When gaseous Co(CO)(NO)(PF3) (name: carbonyl(nitrosyl)(trifluorophosphine)cobalt) is calculated with ωB97M-V//ωB97X-D3(BJ) (remark: spin-contaminated), the Co 3d share of the orbital emptied by vertical ionization is 55 %, the N 2p share of the orbital emptied by vertical ionization is 19 %, the O 2p share of the orbital emptied by vertical ionization is 15 % and the root-mean-square radius of the orbital emptied by vertical ionization is 1.5 Å.
We ran ωB97M-V//ωB97X-D3(BJ) on gaseous Co(PF3)3 (name: tris(trifluorophosphine)cobalt) and found that its Co 3d share of the orbital emptied by vertical ionization is 65 %, its P 3p share of the orbital emptied by vertical ionization is 17 %, its F 2p share of the orbital emptied by vertical ionization is 6 %, its P 3s share of the orbital emptied by vertical ionization is 4 %, its share of the orbital emptied by vertical ionization that lies outside the free atoms' occupied shells is 7 % and its root-mean-square radius of the orbital emptied by vertical ionization is 1.4 Å.